Relaxed structures from a DFT study of a neutral P atom on N's site in clean InN(0001)-2×2 with In adatoms

They can include metastable forms and reference structures, such as a clean host or a free molecule. Learned potentials proposed many of the starting structures, and made any amorphous part.

A slab (B3F9H9In63N59P, net moment 1 μB), relaxed in r2SCAN+rVV10 with the first 45 atoms held:
144
Lattice="12.2549 0 0 -6.1275 10.6131 0 0 0 30" pbc="T T F"
F 0.753 0.077 6
F 2.754 1.078 6
F 8.748 2.382 6
F 6.88 3.615 6
F 8.882 4.616 6
F 2.62 5.92 6
F 0.753 7.153 6
F 2.754 8.154 6
F -3.507 9.457 6
B 2.042 0 6.457
B 8.17 3.538 6.457
B 2.042 7.075 6.457
H 8.17 0 6.987
H -1.021 1.769 6.987
H 5.106 1.769 6.987
H 2.042 3.538 6.987
H -1.021 5.307 6.987
H 5.106 5.307 6.987
H -4.085 7.075 6.987
H -1.021 8.844 6.987
H 5.106 8.844 6.987
N 2.042 0 7.997
N 8.17 0 7.997
N -1.021 1.769 7.997
N 5.106 1.769 7.997
N 2.042 3.538 7.997
N 8.17 3.538 7.997
N -1.021 5.307 7.997
N 5.106 5.307 7.997
N -4.085 7.075 7.997
N 2.042 7.075 7.997
N -1.021 8.844 7.997
N 5.106 8.844 7.997
In 4.085 0 8.685
In 10.213 0 8.685
In 1.021 1.769 8.685
In 7.149 1.769 8.685
In -2.042 3.538 8.685
In 4.085 3.538 8.685
In 1.021 5.307 8.685
In 7.149 5.307 8.685
In -2.043 7.075 8.685
In 4.085 7.075 8.685
In -5.106 8.844 8.685
In 1.021 8.844 8.685
N 10.216 0.005 10.841
N 7.183 1.758 10.823
N 4.067 3.569 10.814
N -2.048 7.073 10.84
N -2.05 10.579 10.824
N 1.029 1.777 10.856
N -2.029 3.531 10.852
N 1.021 5.303 10.852
N 7.138 5.302 10.858
N 4.088 7.074 10.852
N 7.148 8.829 10.85
N 1.013 8.861 10.856
In 5.108 1.768 11.374
In -1.019 5.305 11.55
In 2.037 7.084 11.549
In 5.107 8.843 11.55
In -1.008 1.768 11.574
In 2.039 3.541 11.584
In 8.177 3.536 11.556
In 5.103 5.311 11.583
In 8.165 7.064 11.571
In -1.021 8.837 11.579
In -4.089 10.607 11.553
In 2.049 10.61 11.583
N -0.988 1.766 13.741
N 1.97 3.581 13.75
N 8.247 3.578 13.731
N -1.02 5.308 13.704
N 5.103 5.391 13.749
N 8.157 7.049 13.737
N 2.024 7.105 13.725
N -1.02 8.754 13.742
N 5.105 8.847 13.704
N -4.162 10.57 13.725
N 2.119 10.57 13.748
P 5.106 1.774 13.806
In -1.978 3.547 14.433
In 0.983 5.36 14.436
In -2.065 7.014 14.442
In 4.057 7.138 14.433
In 7.109 8.796 14.433
In 4.149 10.603 14.445
In 1.046 1.764 14.476
In 7.424 1.771 14.541
In 7.141 5.286 14.466
In 1.01 8.861 14.478
In -2.184 10.373 14.524
In 3.947 3.775 14.553
N -2.024 3.543 16.594
N 1.013 5.316 16.6
N -2.043 7.06 16.6
N 4.079 7.094 16.595
N 7.136 8.836 16.594
N 4.097 10.609 16.605
N 1.021 1.766 16.671
N 7.208 1.77 16.694
N 4.057 3.588 16.706
N 7.153 5.312 16.658
N 1.02 8.843 16.673
N -2.077 10.554 16.667
In 5.1 1.751 17.215
In 11.199 1.77 17.324
In 2.009 3.571 17.349
In 8.219 3.553 17.336
In -1.019 5.308 17.345
In 5.097 5.358 17.336
In 2.06 7.045 17.327
In -4.066 7.11 17.315
In 5.108 8.845 17.345
In -1.045 8.807 17.355
In -4.106 10.573 17.354
In 2.086 10.604 17.351
N 5.092 1.731 19.38
N -1.011 5.3 19.446
N 5.096 8.846 19.446
N 8.185 0.016 19.548
N 11.177 1.767 19.51
N 8.208 3.549 19.526
N 2.046 3.557 19.548
N 5.098 5.342 19.529
N 2.069 7.027 19.512
N -4.052 7.132 19.5
N -1.05 8.824 19.535
N -4.093 10.577 19.532
In 0.992 1.756 19.921
In 7.174 5.347 19.929
In 1.025 8.815 19.921
In 4.12 3.532 20.132
In 7.136 1.8 20.157
In -2.07 10.574 20.338
In -2.018 3.541 20.384
In 1.015 5.313 20.389
In -2.041 7.056 20.369
In 4.076 7.096 20.386
In 7.131 8.834 20.371
In 4.094 10.609 20.384
In 5.101 1.722 22.298
In -1.024 5.319 22.352
In 5.117 8.85 22.352

A slab (B3F9H9In63N59P), relaxed in r2SCAN+rVV10 with the first 45 atoms held:
144
Lattice="12.2549 0 0 -6.1275 10.6131 0 0 0 30" pbc="T T F"
F 0.753 0.077 6
F 2.754 1.078 6
F 8.748 2.382 6
F 6.88 3.615 6
F 8.882 4.616 6
F 2.62 5.92 6
F 0.753 7.153 6
F 2.754 8.154 6
F -3.507 9.457 6
B 2.042 0 6.457
B 8.17 3.538 6.457
B 2.042 7.075 6.457
H 8.17 0 6.987
H -1.021 1.769 6.987
H 5.106 1.769 6.987
H 2.042 3.538 6.987
H -1.021 5.307 6.987
H 5.106 5.307 6.987
H -4.085 7.075 6.987
H -1.021 8.844 6.987
H 5.106 8.844 6.987
N 2.042 0 7.997
N 8.17 0 7.997
N -1.021 1.769 7.997
N 5.106 1.769 7.997
N 2.042 3.538 7.997
N 8.17 3.538 7.997
N -1.021 5.307 7.997
N 5.106 5.307 7.997
N -4.085 7.075 7.997
N 2.042 7.075 7.997
N -1.021 8.844 7.997
N 5.106 8.844 7.997
In 4.085 0 8.685
In 10.213 0 8.685
In 1.021 1.769 8.685
In 7.149 1.769 8.685
In -2.042 3.538 8.685
In 4.085 3.538 8.685
In 1.021 5.307 8.685
In 7.149 5.307 8.685
In -2.043 7.075 8.685
In 4.085 7.075 8.685
In -5.106 8.844 8.685
In 1.021 8.844 8.685
N 0.995 1.744 10.819
N 4.12 3.54 10.812
N 0.998 5.331 10.822
N 7.149 5.31 10.847
N -2.044 7.084 10.84
N 1.008 8.855 10.847
N 4.084 10.608 10.841
N 4.084 0.009 10.86
N 7.15 1.765 10.851
N -2.024 3.535 10.86
N 4.086 7.064 10.859
N 7.139 8.834 10.851
In 2.039 3.535 11.376
In 8.176 3.54 11.55
In 5.114 1.77 11.574
In 11.234 1.761 11.586
In -1.025 5.314 11.574
In 5.118 5.307 11.581
In 2.034 7.086 11.555
In 8.167 7.073 11.56
In 5.101 8.836 11.569
In -1.024 8.853 11.575
In -4.096 10.61 11.56
In 2.039 10.61 11.56
N 5.184 1.734 13.732
N 11.17 1.714 13.748
N 8.191 3.545 13.723
N 5.192 5.343 13.743
N -1.094 5.359 13.731
N 8.167 7.067 13.716
N 2.029 7.17 13.725
N 5.09 8.821 13.73
N -1.028 8.865 13.739
N -4.103 10.533 13.732
N 2.038 10.606 13.716
P 2.035 3.521 13.805
In 4.068 0.022 14.433
In 7.212 1.763 14.437
In -2.021 3.538 14.434
In -2.082 7.126 14.446
In 4.068 7.053 14.437
In 7.123 8.785 14.438
In 4.043 10.559 14.446
In 4.354 3.538 14.538
In 7.213 5.312 14.48
In 0.888 5.542 14.528
In 0.997 8.901 14.48
In 0.883 1.526 14.594
N 4.084 0.003 16.593
N 7.16 1.768 16.597
N -2.042 3.541 16.593
N -2.051 7.085 16.603
N 4.081 7.073 16.598
N 7.142 8.831 16.597
N 4.074 10.601 16.603
N 4.143 3.539 16.675
N 7.161 5.312 16.666
N 0.992 5.359 16.667
N 1.019 8.857 16.666
N 0.991 1.719 16.765
In 2.059 3.57 17.239
In 8.183 0.03 17.343
In 5.127 1.743 17.349
In 8.185 3.513 17.324
In -1.053 5.312 17.35
In -4.069 7.104 17.343
In -1.051 8.847 17.323
In 5.104 8.841 17.33
In 11.155 1.764 17.352
In 5.096 5.334 17.354
In 2.068 7.079 17.355
In -4.053 10.543 17.354
N 5.113 1.754 19.447
N 2.063 3.577 19.448
N -1.038 5.305 19.447
N 5.106 8.845 19.432
N 8.189 0.042 19.529
N 11.181 1.772 19.528
N 8.189 3.51 19.508
N 5.082 5.321 19.533
N -4.061 7.115 19.529
N 2.065 7.061 19.534
N -1.056 8.849 19.507
N -4.058 10.571 19.529
In 1.022 1.773 19.823
In 7.161 5.312 19.92
In 1.017 8.857 19.92
In 4.08 3.533 20.287
In 1.018 5.3 20.294
In 7.15 1.783 20.359
In 10.202 3.536 20.374
In -2.032 7.084 20.357
In 4.088 7.083 20.373
In 7.139 8.849 20.361
In -2.041 10.604 20.376
In 4.092 10.608 20.359
In 5.083 1.784 22.31
In -1.003 5.297 22.31
In 5.099 8.836 22.326

A slab (B3F9H9In63N59P, net moment 1 μB), relaxed in r2SCAN+rVV10 with the first 45 atoms held:
144
Lattice="12.2549 0 0 -6.1275 10.6131 0 0 0 30" pbc="T T F"
F 0.753 0.077 6
F 2.754 1.078 6
F 8.748 2.382 6
F 6.88 3.615 6
F 8.882 4.616 6
F 2.62 5.92 6
F 0.753 7.153 6
F 2.754 8.154 6
F -3.507 9.457 6
B 2.042 0 6.457
B 8.17 3.538 6.457
B 2.042 7.075 6.457
H 8.17 0 6.987
H -1.021 1.769 6.987
H 5.106 1.769 6.987
H 2.042 3.538 6.987
H -1.021 5.307 6.987
H 5.106 5.307 6.987
H -4.085 7.075 6.987
H -1.021 8.844 6.987
H 5.106 8.844 6.987
N 2.042 0 7.997
N 8.17 0 7.997
N -1.021 1.769 7.997
N 5.106 1.769 7.997
N 2.042 3.538 7.997
N 8.17 3.538 7.997
N -1.021 5.307 7.997
N 5.106 5.307 7.997
N -4.085 7.075 7.997
N 2.042 7.075 7.997
N -1.021 8.844 7.997
N 5.106 8.844 7.997
In 4.085 0 8.685
In 10.213 0 8.685
In 1.021 1.769 8.685
In 7.149 1.769 8.685
In -2.042 3.538 8.685
In 4.085 3.538 8.685
In 1.021 5.307 8.685
In 7.149 5.307 8.685
In -2.043 7.075 8.685
In 4.085 7.075 8.685
In -5.106 8.844 8.685
In 1.021 8.844 8.685
N 0.996 1.746 10.82
N 4.12 3.539 10.814
N 1 5.329 10.824
N 7.147 5.31 10.849
N -2.043 7.085 10.84
N 1.009 8.855 10.847
N 4.083 10.608 10.841
N 4.085 0.01 10.862
N 7.149 1.764 10.853
N -2.024 3.535 10.86
N 4.086 7.062 10.86
N 7.139 8.835 10.851
In 2.04 3.535 11.38
In 8.175 3.54 11.548
In 5.113 1.771 11.578
In 11.234 1.76 11.582
In -1.025 5.314 11.57
In 5.116 5.305 11.583
In 2.034 7.086 11.554
In 8.167 7.073 11.556
In 5.1 8.836 11.565
In -1.023 8.853 11.574
In -4.096 10.611 11.557
In 2.038 10.609 11.559
N 5.185 1.735 13.741
N 11.168 1.714 13.746
N 8.192 3.545 13.724
N 5.19 5.34 13.75
N -1.093 5.36 13.727
N 8.169 7.069 13.714
N 2.029 7.171 13.726
N 5.089 8.821 13.726
N -1.027 8.865 13.74
N -4.104 10.534 13.732
N 2.037 10.604 13.718
P 2.04 3.521 13.816
In 4.066 0.019 14.428
In 7.216 1.762 14.434
In -2.018 3.54 14.428
In -2.08 7.125 14.442
In 4.066 7.056 14.434
In 7.12 8.784 14.431
In 4.044 10.558 14.442
In 7.215 5.315 14.471
In 0.886 5.544 14.525
In 0.997 8.899 14.482
In 0.879 1.524 14.59
In 4.358 3.537 14.553
N 7.167 1.768 16.602
N -2.038 3.547 16.588
N -2.046 7.083 16.6
N 4.08 7.077 16.597
N 7.136 8.831 16.591
N -2.047 10.609 16.594
N 4.073 10.598 16.602
N 4.146 3.534 16.709
N 7.165 5.318 16.662
N 0.991 5.361 16.666
N 1.018 8.852 16.676
N 0.982 1.717 16.768
In 2.042 3.568 17.218
In 8.187 0.022 17.337
In 5.138 1.722 17.327
In 8.192 3.523 17.309
In 5.107 5.351 17.339
In -4.064 7.112 17.331
In -1.053 8.841 17.326
In 5.104 8.844 17.336
In -4.061 10.541 17.342
In 11.142 1.766 17.35
In -1.051 5.315 17.358
In 2.071 7.073 17.362
N 2.051 3.565 19.446
N 5.098 8.843 19.439
N 8.181 0.04 19.53
N 5.129 1.719 19.465
N 11.159 1.772 19.529
N 8.2 3.534 19.497
N -1.026 5.308 19.455
N 5.093 5.328 19.539
N -4.055 7.129 19.513
N 2.067 7.052 19.54
N -1.063 8.852 19.516
N -4.081 10.57 19.519
In 0.992 1.765 19.811
In 7.177 5.333 19.916
In 1.015 8.844 19.912
In 4.092 3.514 20.089
In 7.188 1.809 20.306
In 1.02 5.298 20.338
In -2.04 3.55 20.387
In -2.037 7.077 20.371
In 4.082 7.093 20.402
In 7.128 8.838 20.373
In -2.089 10.582 20.358
In 4.084 10.601 20.376
In 5.172 1.674 22.323
In -0.994 5.323 22.336
In 5.115 8.862 22.352
